We ran DFT (r2SCAN) on TaW4TiN6 (P-6m2) and found that its volume is 10.3 Å³/atom. We ran rev-vdW-DF2 on TiTe3 (P2_1/m) (under uniaxial strain of +3% in the [100] direction) (remark: doubtful) and found that its energy relative to the unstrained cell is 6.745 meV/atom. When Co4Au5 (I4/mmm) (spins alternating (001) planes) is calculated with SCAN+rVV10, the net moment is 0.00 μB/atom. When CrSn12 (Im-3) is calculated with DFT (PBEsol), the volume is 25.4 Å³/atom. When Pb2Mg5S4Se3 (R3m) (with the lattice vectors of Hg2Mg5S4Se3) is calculated with DFT (PBEsol), the computed smallest direct gap is 1.408 eV. When FeNi4PdSb (P4/mmm) is calculated with DFT (r2SCAN), the energy of formation is -0.06 eV/atom. When K2PbF2I4 (I4/mmm) is calculated with DFT (r2SCAN), the volume is 35.3 Å³/atom. When SnS2O6 (P-3m1) is calculated with HSE06+D3(BJ), the computed smallest direct gap is 4.622 eV and the median energy of the optical transitions is 11.46 eV. We ran BEEF-vdW on Co3Ru2 (P4/mmm) and found that its net moment is 0.81 μB/atom. We ran LAK on Cs2SiAsP (Ima2) and found that its hole mass (harmonic mean over directions) is 0.798 m_e. We ran DFT (r2SCAN) on PtZn7 (Fm-3m) (biaxial ε∥ = +1%, (110) plane) (remark: doubtful: the k-mesh, or the interpolation on it, may be too coarse) and found that its energy relative to the unstrained cell is 1.366 meV/atom and its mean in-plane stress, positive in tension is 1.845 GPa. When Mn2AlZn (P4/mmm) is calculated with PET-OMat-S (machine-learned potential), the energy of formation is -0.10 eV/atom. When Ti3RuPt2Si3 (P3m1) is calculated with MACE-MPA-0 (machine-learned potential), the elastic constant C44 is 19.36 GPa, the Poisson's ratio (Hill average) is 0.398, the longitudinal speed of sound in a polycrystal is 4.740 km/s, the transverse speed of sound in a polycrystal is 1.952 km/s and the elastic Debye temperature is 255.4 K. When KAlSeTe (P2_1) is calculated with LAK, the computed band gap is 3.21 eV. When SnGeS4 (P-42c) is calculated with DFT (PBEsol), the bulk modulus is 25 GPa. When KMnF3 (I4/mcm) (under uniaxial strain of -3% in the [001] direction) is calculated with DFT (PBEsol) (remark: not the ground state), the mean transverse strain is 1.096 %. When CsMnCl3 (Pm-3m) (+1.5% biaxial strain in the (001) plane) is calculated with DFT (LDA), the largest spin moment on one atom is 4.425 μB. When RhAlCu2 (Pmm2) (biaxial ε∥ = -1%, (001) plane) is calculated with optPBE-vdW, the volume is 13.3 Å³/atom. We ran vdW-DF-cx on GeSn3S6Te2 (P3m1) (shear strain of +2.25% between the [11-20] and [1-100] directions) (remark: doubtful: the average over energy may be far from the value at the Fermi level itself, and can even change the other way) and found that its density of states within about 0.4 eV of the Fermi level is 0.267 states/eV per atom. We ran DFT (PBEsol) on PrCuAl3 (I4mm) (with the lattice vectors of PrAgAl3) and found that its net moment is 0.44 μB/atom. We ran DFT (LDA) on MgIn2Se2Te2 (C2) (remark: doubtful: it includes the strain energy of another functional's geometry) and found that its energy of formation is -0.55 eV/atom. We ran MACE-MPA-0+D3(BJ) (machine-learned potential) on Sc2STe2 (Cm) and found that its energy of formation is -1.30 eV/atom. We ran MACE-MPA-0 (machine-learned potential) on Cu4Zr2Te5S (Cm) and found that its energy of formation is -0.59 eV/atom. When BeZn3Te4 (I-42m) is calculated with hybrid DFT (HSE06), the energy of formation is -0.57 eV/atom. When In2Ga2PSb3 (P4mm) is calculated with DFT (PBEsol), the volume is 24.8 Å³/atom. We ran r²SCAN+rVV10 on Mo2SSe2Te (P3m1) and found that its lattice constant a is 3.329 Å, its lattice constant c is 13.18 Å, its density is 6.688 g/cm³, its mean distance to the nearest neighbour is 2.527 Å, its shortest distance from Se to its first shell of neighbours is 2.524 Å and its longest distance from Se to its first shell of neighbours is 2.545 Å. When Ge3Cl4Br2 (P-3m1) (with the lattice vectors of Sn3Cl4Br2) is calculated with hybrid DFT (HSE06), the computed smallest direct gap is 3.381 eV. We ran DFT (PBEsol) on Ca2SeF2 (P-3m1) (remark: without LO-TO splitting) and found that its top optical phonon is 312 cm-1. We ran DFT (r2SCAN) on Cd6SnS3Se4 (Cm) (+2% (001) biaxial strain, out-of-plane dimension fixed) (remark: doubtful: the gap is so narrow that the bands may be crossed or inverted) and found that its computed band gap is 0.03 eV. We ran DFT (PBEsol) on MnPd4CuGa2 (P4/mmm) (external pressure of 3 GPa) and found that its change in volume is -1.659 %. We ran HSEsol on MgPt4PdSb (P4/mmm) (+1.5% (001) biaxial strain, out-of-plane dimension fixed) and found that its computed band gap is 0.00 eV. When RhNiZnGa (F-43m) (+3.6% (110) biaxial strain, out-of-plane dimension fixed) is calculated with DFT (PBEsol), the density of states within about 0.2 eV of the Fermi level is 0.533 states/eV per atom, the mean Fermi velocity is 4.404 10⁵ m/s, the energy relative to the unstrained cell is 38.20 meV/atom and the mean in-plane stress, positive in tension is 12.33 GPa.